DFT results

When Sn3TeSe5 (space group R3, no. 146) (under biaxial strain of -0.75% in the (0001) plane) is calculated with r²SCAN+rVV10+SOC, the elastic strain energy is 1.185 meV atom⁻¹ and the average of the two in-plane principal stresses (tension taken as positive) is -0.927 GPa.

We ran DFT-LDA on AlB2N3 (space group P3m1, no. 156) (under biaxial strain of +1% in the (11-20) plane) and found that its elastic strain energy is 3.333 meV atom⁻¹ and its average of the two in-plane principal stresses (tension taken as positive) is 7.251 GPa.

When RbK2ReO4 (space group I-4) (-0.8% biaxial strain in the (001) plane) is calculated with r2SCAN meta-GGA, the elastic strain energy is 0.572 meV atom⁻¹ and the average of the two in-plane principal stresses (tension taken as positive) is -0.601 GPa.

When ZrPtSn (space group F-43m, no. 216) ([001] axis strained by +3%, remaining dimensions unchanged) is calculated with BEEF-vdW, the elastic strain energy is 11.21 meV atom⁻¹ and the uniaxial stress (tension positive) is 5.241 GPa.

When alpha-TeO2 (space group P4_12_12, no. 92) (under biaxial strain of -1% in the (110) plane) is calculated with r2SCAN meta-GGA, the elastic strain energy is 1.165 meV atom⁻¹ and the average of the two in-plane principal stresses (tension taken as positive) is -1.291 GPa.

We ran PBEsol+U on CuAgB2S4 (space group I-4, no. 82) (under biaxial strain of -1.2% in the (100) plane) and found that its elastic strain energy is 2.012 meV atom⁻¹ and its average of the two in-plane principal stresses (tension taken as positive) is -1.763 GPa.

When Hg4ZnSe2Te3 (space group R3m, no. 160) (biaxially strained by -3% in the (11-20) plane, cell otherwise fixed) is calculated with DFT (PBEsol), the elastic strain energy is 19.07 meV atom⁻¹ and the average of the two in-plane principal stresses (tension taken as positive) is -3.523 GPa.

We ran DFT (PBEsol) on diamond (C) (uniaxially strained by -1% along [110]) and found that its elastic strain energy is 2.652 meV atom⁻¹ and its uniaxial stress (tension positive) is -12.02 GPa.

We ran r²SCAN+SOC on Sr2PbO4-type Cd2SnO4 (under biaxial strain of +2.4% in the (100) plane) and found that its elastic strain energy is 10.65 meV atom⁻¹ and its average of the two in-plane principal stresses (tension taken as positive) is 5.398 GPa.

When Ca2SnF8 (space group C2/m) (+2.25% shear strain between [010] and [001]) is calculated with MACE-MPA-0 (machine-learned potential), the elastic strain energy is 0.359 meV atom⁻¹ and the τ_shear is 0.348 GPa.

We ran PET-OMat-S+D3(BJ) (machine-learned potential) on BeMg3SeTeS2 (space group Cm, no. 8) (uniaxially strained by -1.6% along [010]) and found that its elastic strain energy is 1.111 meV atom⁻¹ and its uniaxial stress (tension positive) is -0.973 GPa.

We ran GFN1-xTB (tight binding) on wurtzite GaP (space group P63mc) (-1.5% biaxial strain in the (10-10) plane) and found that its elastic strain energy is 4.660 meV atom⁻¹ and its average of the two in-plane principal stresses (tension taken as positive) is -2.250 GPa.

When hexagonal delafossite ScCuO2 (uniaxially strained by +1% along [0001]) is calculated with rigid-ion Morse (force field), the elastic strain energy is 1.838 meV atom⁻¹ and the uniaxial stress (tension positive) is 4.594 GPa.

When RbTaSCl4 (space group C2, no. 5) (biaxially strained by +2% in the (010) plane, cell otherwise fixed) is calculated with DFT (PBEsol), the elastic strain energy is 1.449 meV atom⁻¹ and the average of the two in-plane principal stresses (tension taken as positive) is 0.389 GPa.

When NbNi3 (space group Pmmn) (-2% uniaxial strain along [010]) is calculated with PET-OMAD-S (machine-learned potential), the elastic strain energy is 4.570 meV atom⁻¹ and the uniaxial stress (tension positive) is -6.294 GPa.

We ran SCAN+rVV10 on RbKAu2SeS (space group Amm2, no. 38) (under biaxial strain of +1% in the (001) plane) and found that its elastic strain energy is 0.515 meV atom⁻¹ and its average of the two in-plane principal stresses (tension taken as positive) is 0.319 GPa.

We ran r²SCAN+D3(BJ)-ATM on tetragonal Cu2CdGeSe4 (uniaxially strained by +0.8% along [100]) and found that its elastic strain energy is 0.198 meV atom⁻¹ and its uniaxial stress (tension positive) is 0.348 GPa.

When InN (space group F-43m) (+2.4% uniaxial strain along [111]) is calculated with PET-MAD-S 1.6+D3(BJ) (machine-learned potential), the elastic strain energy is 5.656 meV atom⁻¹ and the uniaxial stress (tension positive) is 5.033 GPa.

When LaCuSnS3 (space group P2_1/m, no. 11) (under biaxial strain of +1% in the (001) plane) is calculated with r2SCAN meta-GGA (remark: doubtful: it relaxed to a cell whose proportions differ from the given one's by over 8%), the elastic strain energy is 0.546 meV atom⁻¹ and the average of the two in-plane principal stresses (tension taken as positive) is 0.345 GPa.

When weberite-type La3TaO7 ([100] axis strained by +1%, remaining dimensions unchanged) is calculated with DFT (PBEsol), the elastic strain energy is 1.172 meV atom⁻¹ and the uniaxial stress (tension positive) is 2.543 GPa.

When Sr3TiAl2O9 (space group P-3m1, no. 164) (under biaxial strain of -1% in the (0001) plane) is calculated with MACE-MPA-0 (machine-learned potential), the elastic strain energy is 2.021 meV atom⁻¹ and the average of the two in-plane principal stresses (tension taken as positive) is -2.783 GPa.

We ran PET-OMat-S (machine-learned potential) on Hf2Cr3Mn (space group R-3m, no. 166) (uniaxially strained by +3.6% along [11-20]) and found that its elastic strain energy is 9.665 meV atom⁻¹ and its uniaxial stress (tension positive) is 6.038 GPa.

When stannite Cu2HgSiTe4 (space group I-42m) (+0.8% uniaxial strain along [100]) is calculated with r2SCAN meta-GGA, the elastic strain energy is 0.238 meV atom⁻¹ and the uniaxial stress (tension positive) is 0.342 GPa.

When tetragonal scheelite BiVO4 (under biaxial strain of -1.5% in the (110) plane) is calculated with r²SCAN+rVV10, the elastic strain energy is 3.984 meV atom⁻¹ and the average of the two in-plane principal stresses (tension taken as positive) is -3.391 GPa.

When Al6P2AsSb3 (space group P3m1, no. 156) (biaxially strained by +3% in the (11-20) plane, cell otherwise fixed) is calculated with vdW-DF3-opt2, the elastic strain energy is 20.23 meV atom⁻¹ and the average of the two in-plane principal stresses (tension taken as positive) is 4.024 GPa.

We ran r²SCAN+D3(BJ) on As2SSe2 (space group R-3m) (-2.25% biaxial strain in the (0001) plane) and found that its elastic strain energy is 10.66 meV atom⁻¹ and its average of the two in-plane principal stresses (tension taken as positive) is -3.518 GPa.

When tetragonal SiS2 (space group I-42d, no. 122) (under biaxial strain of -1.6% in the (001) plane) is calculated with DFT-LDA, the elastic strain energy is 0.652 meV atom⁻¹ and the average of the two in-plane principal stresses (tension taken as positive) is -0.329 GPa.

We ran Stillinger-Weber (force field) on Zn2SeTe (space group R3m, no. 160) (under biaxial strain of +1% in the (0001) plane) and found that its elastic strain energy is 2.307 meV atom⁻¹ and its average of the two in-plane principal stresses (tension taken as positive) is 1.392 GPa.

We ran r2SCAN meta-GGA on CdSiN2 (space group I-42d, no. 122) (under biaxial strain of +1.2% in the (001) plane) and found that its elastic strain energy is 2.242 meV atom⁻¹ and its average of the two in-plane principal stresses (tension taken as positive) is 2.513 GPa.

When KInO2 (space group P6_3/mmc, no. 194) (biaxially strained by +2% in the (11-20) plane, cell otherwise fixed) is calculated with MACE-MPA-0 (machine-learned potential), the elastic strain energy is 6.692 meV atom⁻¹ and the average of the two in-plane principal stresses (tension taken as positive) is 3.367 GPa.

We ran PET-OMat-S (machine-learned potential) on linzhiite (FeSi2) (uniaxially strained by -2% along [001]) and found that its elastic strain energy is 6.427 meV atom⁻¹ and its uniaxial stress (tension positive) is -8.271 GPa.

When CaMnRhP2 (space group I-4m2, no. 119) (uniaxially strained by +0.5% along [100]) is calculated with MACE-MPA-0 (machine-learned potential), the elastic strain energy is 0.226 meV atom⁻¹ and the uniaxial stress (tension positive) is 0.920 GPa.